NMe3 adsorbed on amorphous SiO2 with 4.1 OH per nm², coverage 0.69 per nm², reacted: C3H10N (with H from the surface, unbound) by rev-vdW-DF2//r2SCAN+rVV10 (remark: the same calculation in r2SCAN+rVV10 missed its lab check; one small patch, and a learned potential made the glass; the surface is metastable, as it has a lower form; other products may be lower) => reactive adsorption energy from the gas (negative if exothermic) -1.25 eV
CO2 on a Si(100)-(2×1) slab whose dimer atoms each carry one H, coverage 0.85 per nm², reacted: 1 of its O on 1 Si, its C on 1 Si, inserted into a surface bond, and in the surface 1 Si-Si bond opened by HSE06-D3//r2SCAN+rVV10 (remark: not checked against measurements; other products may be lower) => reactive adsorption energy from the gas (negative if exothermic) -0.30 eV